DFT results

## amorphous InGaZnO4 of low density (5.53 g/cm³), O atom (bonded to 1 In, 1 Ga and 2 Zn; 3.64 Å from the defect) at interstitial H (charge -1; as a hydroxyl; nearest metals Zn at 2.6 Å, In at 2.8 Å, Ga at 2.9 Å, Ga at 2.9 Å and In at 3.1 Å)
HSE06 on r2SCAN geometries results
remark: such values missed their lab check; a learned potential made the glass; it may ionize in a larger cell; metals trap two of the electrons, and in HSE06 such forms are almost never as stable as charge +1
C_Q(¹⁷O): -3.48 MHz